DFT results

Crystal	Symmetry	Case	Functional	Result
NaC3O3N3H3Cl	P63/mmc	-	hybrid DFT (HSE06)	theoretical least direct gap 5.75 eV; theoretical band gap with spin-orbit coupling 5.72 eV
LaYPt2Ga2	P-3m1	-	DFT (r2SCAN)	field gradient Vzz (Ga) 15.8 ×10²¹ V/m²; field gradient's asymmetry (Ga) 0.00; quadrupole coupling size (Ga) 65.5 MHz; highest NQR line (Ga) 32.7 MHz
lanthanum bismuth oxide La2Bi2O7	Fd-3m	-	DFT (r2SCAN)	states at the Fermi level 0.49 per eV per atom
In2HfO5	Pnma	-	hybrid DFT (HSE06)	theoretical band gap 3.1 eV
La3PdAg2In3	P-62m	-	DFT (r2SCAN)	theoretical band gap 0.0 eV
MgRuTeO6	P42nm	-	DFT (r2SCAN)	shear modulus 107 GPa; Young's modulus 272 GPa; Poisson ratio 0.27; density 5.95 g/cm³; hydrostatic bulk modulus 195 GPa; universal anisotropy index 1.3
C3H10BaNO9P3	P-1	-	r2SCAN+rVV10	electrons per atom (filled shells, Ba 5p) 6.0; band centre from the valence band top (filled shells, Ba 5p) -9.42 eV; electrons per atom (filled shells, C 2p) 3.2; band centre from the valence band top (filled shells, C 2p) -4.40 eV; electrons per atom (filled shells, P 3p) 1.3; band centre from the valence band top (filled shells, P 3p) -4.74 eV
Ti4Zn2CN	P-3m1	-	DFT (r2SCAN)	electrons per atom (filled shells, N 2p) 4.2; band centre from the Fermi level (filled shells, N 2p) -5.51 eV
intermetallic Li2PaPt2	R-3m	-	DFT (r2SCAN)	states at the Fermi level 0.66 per eV per atom
quadruple perovskite SmCu3Mn4O12	Im-3	-	r2SCAN+U	permittivity at 633 nm (ε1) 6.0; permittivity at 633 nm (ε2) 3.8
PrB6 (praseodymium hexaboride)	Pm-3m	-	DFT (r2SCAN)	permittivity at 633 nm (ε1) -0.16; permittivity at 633 nm (ε2) 1.0
Ga2GeO4F2	Pnma	-	DFT (r2SCAN)	quadrupole coupling size (Ge) 5.69 MHz; highest NQR line (Ge) 0.891 MHz; field gradient Vzz (F) 12.4 ×10²¹ V/m²; field gradient's asymmetry (F) 0.23
SrMg7Zn5	Imm2	-	DFT (r2SCAN)	interband ε2 (0.5 eV) 120; interband ε2 (0.75 eV) 76; interband ε2 (1 eV) 50; interband ε2 (1.25 eV) 53; interband ε2 (1.5 eV) 39; interband ε2 (2 eV) 19
yttrium nickel arsenide YNiAs	P-6m2	-	DFT (r2SCAN)	width of hyperbolic range 0.00 eV; mean interband ε2 from 800 to 2500 nm 12
intermetallic ZrRhPtAu	Pmmm	-	DFT (r2SCAN)	volume 16 Å³/atom
C12H13NO4	P-1	-	r2SCAN+rVV10	nearest neighbours (H–N) 1.02 Å; nearest neighbours (C–H) 1.08 Å; nearest neighbours (C–O) 1.22 Å; nearest neighbours (C–C) 1.34 Å
scandium hafnium zirconium phosphide ScHfZr2P4	P2/m	-	DFT (r2SCAN)	nearest neighbours (Hf–P) 2.62 Å; nearest neighbours (Sc–P) 2.63 Å; nearest neighbours (Zr–P) 2.65 Å
sodium lithium thorium telluride Na3LiTh2Te6	C2/m	-	r2SCAN+rVV10	electron density of states mass 1.0 m_e; effective density of conduction states at 300 K 2.7e+19 per cm³; distance to the next conduction band 0.24 eV; hole mass 1.3 m_e; hole density of states mass 1.9 m_e; effective density of valence states at 300 K 6.7e+19 per cm³
intermetallic Sr2Au4Zn3In	P-4m2	-	DFT (r2SCAN)	shear modulus 14.3 GPa; Young's modulus 40.2 GPa; Poisson ratio 0.41; density 9.54 g/cm³; hydrostatic bulk modulus 71.7 GPa; universal anisotropy index 1.4
sodium thallium cerium selenide Na2TlCeSe4	P2/m	-	r2SCAN+rVV10	mean Bader basin volume (Na) 9.6 Å³; mean Bader basin volume (Tl) 22.7 Å³; mean Bader basin volume (Ce) 20.3 Å³; mean Bader basin volume (Se) 36.7 Å³
Cr2CoIr9	P4/mmm	193Ir Mössbauer spectrum	DFT (r2SCAN)	mean isomer shift against Ir metal 0.58 mm/s
RbSrH2F	P4/mmm	-	hybrid DFT (HSE06)	theoretical band gap 3.7 eV
intermetallic Ag7Au2Al2	C2/m	-	DFT (r2SCAN)	states at the Fermi level per eV per atom of its element (Ag 4d) 0.040; states at the Fermi level per eV per atom of its element (Au 5d) 0.088; states at the Fermi level per eV per atom of its element (Al 3p) 0.43
cesium silver yttrium fluoride Cs2AgYF6	Fm-3m	-	DFT (r2SCAN)	volume 20 Å³/atom